## InGa₃Te₁₀ [#8]
PET-OMAD-S+D3(BJ) (machine-learned potential) results
bulk modulus: 31 GPa

## Ca₃Ni₂Ga₄ [#12]
PET-OMat-S (machine-learned potential) results
bulk modulus: 54 GPa

## Sr₆MgAg [#139]
PBEsol results
bulk modulus: 17 GPa

## Pt₆Pd₂Cu [#187]
PBEsol results
bulk modulus: 250 GPa

## TiNbCu [#129]
r2SCAN results
bulk modulus: 146 GPa

## TiNi₅Cu₂ [#139]
PBEsol results
bulk modulus: 206 GPa

## Ti2PdZn [I4/mmm]
PET-MAD-S 1.6 (machine-learned potential) results
bulk modulus: 128 GPa

## Ca4SnGeTe6 [C2/m]
LDA results
bulk modulus: 47 GPa

## Y₃Cu₄Zn₂ [#12]
SevenNet-l3i5 (machine-learned potential) results
bulk modulus: 75 GPa

## Hf₂ScRu₄In [#10]
PET-OMat-S (machine-learned potential) results
bulk modulus: 173 GPa

## Sc₄Rh₂CoPd [#166]
PBEsol results
bulk modulus: 140 GPa

## Ta₆CrGa [#200]
r2SCAN results
bulk modulus: 190 GPa

## Rb2CuAgZn2S4 [C2/m]
PET-MAD-S 1.6 (machine-learned potential) results
bulk modulus: 24 GPa

## K₂InGaS₄ [#7]
MACE-MPA-0 (machine-learned potential) results
bulk modulus: 26 GPa

## Zn₅CdS₅Se [#3]
r2SCAN results
bulk modulus: 73 GPa

## Ca2HfThBr12 [Pmm2]
r2SCAN+D3(BJ) results
bulk modulus: 24 GPa

## Ba₂MgAu₆Si [#166]
PBEsol results
bulk modulus: 70 GPa

## LaCo₂SiN [#63]
PBEsol results
bulk modulus: 170 GPa

## NiPd7Cu2 [Amm2]
MACE-MPA-0 (machine-learned potential) results
bulk modulus: 147 GPa

## Cs₂InBr₅ [#107]
PET-OMat-S+D3(BJ) (machine-learned potential) results
bulk modulus: 10 GPa

## Cd₂ZnWO₆ [#14]
PET-MAD-S 1.6+D3(BJ) (machine-learned potential) results
bulk modulus: 174 GPa

## CuCd2GaTe2S2 [C2]
PET-OMat-S (machine-learned potential) results
bulk modulus: 49 GPa

## S [C2/c]
rev-vdW-DF2 results
bulk modulus: 14 GPa
expt.: S (Fddd): bulk modulus = 7.8 GPa (298 K)

## Co3Pt [I4/mmm]
PBEsol results
bulk modulus: 243 GPa